Q: What does rev-vdW-DF2 give for HfCp2(NH)Cl adsorbed on Hf/N-terminated HfN(100)?
A: The Bader net charge Q_ads is -1.10 e, the ΔΦ_ads at an area of 1.54 nm² per adsorbate is 0.26 eV and the highest adsorbate normal-mode frequency (harmonic approximation) is 3429 cm^-1.